{"formula": "adsorbate-free Cu(111)", "case": "surface Cu atom (bonded to 9 Cu, and to Ru of the adsorbate; level with the adsorbate-free surface's top heavy atom) beside intact adsorbed RuCpEt(CO)2, coverage 1.14 per nm²", "xc": "PBEsol ΔSCF on r2SCAN+rVV10 geometries", "remark": "its lab check passed, but had no case like this", "Cu 2p3/2 binding energy (referenced to the Fermi level, calibrated to one measured line) [eV]": 932.64, "Cu 2p3/2 binding energy shift relative to the substrate peak [eV]": -0.18}